Crystal  Space group  Case  Functional  Result  expt.
corundum-type V$_{2}$O$_{3}$  -  -2.4% (10$\bar{1}$0) biaxial strain  OFR2  DOS within ~0.2 eV of E$_{F}$ 0.492 states/eV per atom; spin polarization around the Fermi energy 87.74 %; max. atomic spin moment m$_{s}$ 1.866 μB  unstrained V2O3 (R-3c): ordered moment 1.2 μB (for V)
HfZrCu2  P4mm  -  GGA-PBEsol  DOS within ~0.2 eV of E$_{F}$ 0.563 states/eV per atom; ⟨v$_{F}$⟩ 4.769 10⁵ m/s; G$_{H}$ 57.00 GPa; isotropic Young's modulus in the Voigt–Reuss–Hill (VRH) scheme 149.7 GPa; elastic modulus C$_{11}$ 187.2 GPa; elastic modulus C$_{12}$ 92.83 GPa  -